DFT results

At the HSE06 hybrid DFT level, Fr3YLu2S6 (C2/m) (external pressure of 4 GPa) (remark: doubtful) shows a conduction-band effective mass of 0.40 mₑ. At the PET-MAD-S 1.6 (machine-learned potential) level, Hf2NbVN4 (Cm) shows a volume per atom of 10.8 A^3/atom. At the r2SCAN meta-GGA level, Hg3STe2 (Imm2) shows a G_VRH of 14.04 GPa, a VRH Young's modulus of 38.11 GPa, a VRH Poisson's ratio of 0.357, a longitudinal sound speed in the polycrystalline material of 2.876 km/s, an isotropic aggregate V_S of 1.355 km/s and a θ_D from elastic constants of 142.8 K. At the HISS level, B2 CoGa (Pm-3m) (at 15 GPa) shows a calculated band gap of 0.00 eV. According to DFT (PBEsol), TiNbCo2Cu (Ama2) has a density of states within about 0.4 eV of the Fermi energy of 0.863 states/eV per atom. According to HSE06 hybrid DFT, Na2ZnTiTe4 (I-4) has a density ρ of 3.956 g/cm3, a mean nearest-neighbor separation of 2.738 Å, a lattice parameter a of 6.996 Å, a length of lattice vector c of 11.48 Å and an avg. NN distance at the Ti site (4 neighbors) of 2.598 Å. According to MACE-MPA-0 (machine-learned potential), Pd2CoIn (P4/mmm) has a C44 of 78.96 GPa, a VRH Poisson's ratio of 0.320, a longitudinal sound speed in the polycrystalline material of 4.468 km/s, an isotropic aggregate V_S of 2.297 km/s and a θ_D from elastic constants of 306.0 K. According to DFT (PBEsol), CuAuSn6 (R-3) has a lattice parameter a of 6.537 Å, a length of lattice vector c of 15.48 Å, a density ρ of 8.459 g/cm3 and a mean nearest-neighbor separation of 2.644 Å.